Calculated properties

Q: What does HSEsol give for zirconium iodide (ZrI2) [No. 194]?
A: The calculated lowest direct bandgap is 1.63 eV, the calculated density is 6.30 g/cm^3 and the formation energy with respect to competing phases is 6 meV per atom.
In experiments on ZrI2 (α (β-MoTe2 type), P21/m), the band gap is 0.1 eV (approximate, electrical).